r²SCAN ΔSCF on r²SCAN+rVV10 geometries gives a Cl atom (in Cl3H2HfO3Ti; bonded to Ti; accepting an H bond from O; one of 3 alike) of the adsorbed product of the step Hf-O-H* + TiCl4 → Hf-O-TiCl3* + HCl (earlier: HfCl4 binds at O-H and loses Cl as HCl, then H2O replaces the grafted group's Cl with OH, releasing HCl (three times)) on hydroxylated α-cristobalite SiO₂(101) (single silanols, 4.9 OH/nm²) (0.61 nm⁻² coverage) (remark: not checked against measurements; the product may have lower forms) a Cl 2p3/2 binding energy shift relative to Cl bonded to Ti in gas-phase TiCl₄ of -1.55 eV, an initial-state part of BE(Cl 2p3/2) − BE(2p3/2 of Ti-bonded Cl in TiCl₄ gas) of -0.90 eV and a core-hole screening part of the Cl 2p3/2 CLS relative to Cl bonded to Ti in an isolated TiCl₄ molecule of -0.65 eV.